CsSrTlCl$_6$ (space group P312, trigonal) / PET-MAD-S 1.6+D3(BJ) (machine-learned potential) / shear modulus (Hill average) 3.58 GPa / Young's modulus (Hill average) 9.84 GPa / elastic constant C11 23.65 GPa / elastic constant C12 16.30 GPa / elastic constant C13 10.56 GPa / elastic constant C33 11.65 GPa